Calculated properties

1. monoclinic hafnia (P21/c), complex formed by copper in an interstitial position and aluminum substituting for hafnium, charge +3, spin 1/2, about C1 symmetry, nucleus: Cu with 5 O at 1.80 to 2.36 Å, 1 Al at 2.53 Å and 1 Hf at 2.68 Å, part of the defect, 3.24 Å from the atom with the most spin: DFT-HSE06 net spin within the atom's Voronoi cell -0.002 electrons, atomic d spin population ρ_d (PAW sphere) -0.001 electrons
2. diamond cubic silicon (Fd-3m), complex formed by nickel in an interstitial position and a substitutional indium impurity, charge 0, spin 1/2, about Cs symmetry, nucleus: Ni with 5 Si at 2.27 to 2.37 Å and 1 In at 2.53 Å, part of the defect and with the most spin: r2SCAN on HSE06 geometries net spin within the atom's Voronoi cell 0.241 electrons
3. 4H-silicon carbide, complex formed by fluorine substituting for carbon and aluminum substituting for silicon, 4H polytype, charge +1, spin 1/2, on the hexagonal site of Si and the quasi-cubic site of C, about Cs symmetry, nucleus: Si with 4 C at 1.88 to 1.92 Å, 2.91 Å from the atom with the most spin, mean of 2 alike: r2SCAN on HSE06 geometries (remark: this charge is never the stable one) net spin within the atom's Voronoi cell 0.010 electrons
4. HfZrO4 (Pc), Si on Hf's site next to interstitial O, polar orthorhombic phase, Hf and Zr in alternate (001) planes, charge -1, spin 1/2, about C1 symmetry, nucleus: Zr with 8 O at 2.10 to 2.39 Å, 2.14 Å from the atom with the most spin: DD-PBE0 on HSE06 geometries (remark: this charge is never the stable one) net spin within the atom's Voronoi cell -0.013 electrons